{"compound": "Al4Te3S3", "space_group": "Cm", "method": "HSE06", "S–neighbour distance averaged over the 2 closest atoms [Å]": 2.303, "Te–neighbour distance averaged over the 2 closest atoms [Å]": 2.587}
{"compound": "Ge2TeS3", "space_group": "No. 5", "method": "PBEsol", "S–neighbour distance averaged over the 2 closest atoms [Å]": 2.250, "Te–neighbour distance averaged over the 2 closest atoms [Å]": 2.567}
{"compound": "Hg4Se3S", "space_group": "Pm", "method": "r2SCAN+D3(BJ)", "S–neighbour distance averaged over the 2 closest atoms [Å]": 2.393, "Se–neighbour distance averaged over the 2 closest atoms [Å]": 2.499}
{"compound": "Sr2Cu3S3O2", "space_group": "No. 44", "method": "r²SCAN", "S–neighbour distance averaged over the 2 closest atoms [Å]": 2.349}
{"compound": "Sb3SeS2", "space_group": "No. 1", "method": "rev-vdW-DF2", "S–neighbour distance averaged over the 2 closest atoms [Å]": 2.576}
{"compound": "H4MnS2Cl2", "space_group": "No. 12", "method": "r2SCAN+D3(BJ)", "S–neighbour distance averaged over the 2 closest atoms [Å]": 1.343}